First-principles data

La6NiAl2 (space group P-62m) | r2SCAN | bulk elastic modulus 39 GPa